DFT results

Calculations on the (001) surface plane of LaTiO₃ (lanthanum titanium trioxide) (space group C2/m) (film thickness 11.7 Å) with HSE06 (remark: doubtful: it includes the strain energy of another functional's geometry) yield a surface energy of 1.45 J/m².
With HISS, we obtain for the (110) surface plane of Ru₂VNb (space group P4/mmm) (film thickness 6.2 Å) (remark: doubtful: it includes the strain energy of another functional's geometry) a surface energy of 3.14 J/m².
Calculations on the (112̄0) surface plane of AuPd₂V (space group R3m) (film thickness 8.3 Å) with MACE-MPA-0 (machine-learned potential) yield a surface energy of 1.38 J/m².
With HSE12s, we obtain for the (010) surface plane of Nb₂TaHf₃C₆ (space group C2/m) (film thickness 9.6 Å) (remark: doubtful: it includes the strain energy of another functional's geometry) a surface energy of 3.73 J/m².
With HSE06, we obtain for the (110) surface of Pd8Si2S (space group C2/m) (3.8 Å film) (remark: doubtful: it includes the strain energy of another functional's geometry) a surface energy of 1.25 J/m².
Calculations on the (001) surface plane of MnScGe (space group P4/nmm) (film thickness 13.4 Å) with PET-OMat-S (machine-learned potential) yield a surface energy of 0.72 J/m².
With r2SCAN, we obtain for the (100) surface plane of VO (vanadium monoxide) (space group P4/nmm) (film thickness 12.6 Å) a surface energy of 0.63 J/m².
Calculations on the (11-20) surface of HgP2 (space group Cm) (10.0 Å film) with HISS+SOC (remark: doubtful: it includes the strain energy of another functional's geometry) yield a surface energy of 0.36 J/m².
With PBEsol, we obtain for the (001) surface plane of RuCs₄O₄ (space group I4/m) (film thickness 5.9 Å) (remark: not the ground state) a surface energy of 0.16 J/m².
With TM, we obtain for the (101̄0) surface plane of In₄Rh₂IrBa (space group R3̄m) (film thickness 6.5 Å) (remark: doubtful: it includes the strain energy of another functional's geometry) a surface energy of 1.43 J/m².
With HSE06, we obtain for the (001) surface plane of AgYSe₂ (space group P4̄2₁m) (film thickness 4.3 Å) a surface energy of 0.27 J/m².
Calculations on the (100) surface plane of Au₂Ba (space group I4₁/amd) (film thickness 8.9 Å) with HSE12 (remark: doubtful: it includes the strain energy of another functional's geometry) yield a surface energy of 0.65 J/m².
With r2SCAN, we obtain for the (101) surface plane of NiCr₄V₅ (space group P4/mmm) (film thickness 11.3 Å) a surface energy of 3.25 J/m².
Calculations on the (010) surface of ScPdAu4 (space group C2/m) (4.3 Å film) with HSE12s (remark: doubtful: it includes the strain energy of another functional's geometry) yield a surface energy of 1.14 J/m².
With r2SCAN+SOC, we obtain for the (101) surface of AuAlS2 (space group P42/m) (8.3 Å film) (remark: doubtful: it includes the strain energy of another functional's geometry) a surface energy of 0.39 J/m².
Calculations on the (110) surface plane of AgAuHf (space group P4/mmm) (film thickness 9.9 Å) with HSE06 (remark: doubtful: it includes the strain energy of another functional's geometry) yield a surface energy of 1.25 J/m².
With r2SCAN+SOC, we obtain for the (110) surface plane of AlGaCo₂ (space group Fm3̄m) (film thickness 4.0 Å) (remark: doubtful: it includes the strain energy of another functional's geometry) a surface energy of 1.93 J/m².
Calculations on the (110) surface plane of RaPo (space group Fm3̄m) (film thickness 12.9 Å) with r2SCAN+SOC (remark: doubtful: it includes the strain energy of another functional's geometry) yield a surface energy of 0.49 J/m².
Calculations on the (001) surface plane of PdRh₄ (space group Immm) (film thickness 20.2 Å) with HSE06 (remark: doubtful: it includes the strain energy of another functional's geometry) yield a surface energy of 2.57 J/m².
Calculations on the (010) surface plane of NaNiO₂ (sodium nickel oxide) (space group Pmmn) (film thickness 4.5 Å) with PET-OMat-S (machine-learned potential) yield a surface energy of 0.34 J/m².
Calculations on the (100) surface plane of GaMgAs (space group C2) (film thickness 11.1 Å) with PET-OMAD-S (machine-learned potential) yield a surface energy of 0.51 J/m².
With r2SCAN+rVV10, we obtain for the (10-10) surface of La3NiSn (space group P63/mmc) (6.4 Å film) a surface energy of 0.79 J/m².
Calculations on the (010) surface of AlSb (space group Cm) (8.0 Å film) with WC (remark: doubtful: it includes the strain energy of another functional's geometry) yield a surface energy of 0.29 J/m².
Calculations on the (100) surface plane of Ni₂Co₅Rh (space group Pmmn) (film thickness 6.0 Å) with PBEsol yield a surface energy of 2.44 J/m².